crystal; case; functional; remark; thermochemical onset at 0 K [eV]
electron-attachment-induced cleavage of vapor-phase CrO2Cl into neutral CrOCl and the atomic oxygen anion; -; r²SCAN-D4//ωB97X-D3(BJ); not checked against measurements; 3.63
the gas-phase dissociative ionization e⁻ + Ir(CO)(N2) → Ir(CO)⁺ + N2 + 2 e⁻; -; r²SCAN-D4//ωB97X-D3(BJ); not checked against measurements; 10.03
gas-phase dissociative ionization e⁻ + GaMe2(hfac) → GaMe(hfac) + CH3⁺ + 2 e⁻; hfac: hexafluoroacetylacetonato; ωB97M-V//ωB97X-D3(BJ); not checked against measurements; 12.74
the gas-phase dissociative electron attachment e⁻ + SnCpMe3 → SnCpMe2 + CH3⁻; -; B2GP-PLYP-D3(BJ)//ωB97X-D3(BJ); not checked against measurements; 2.91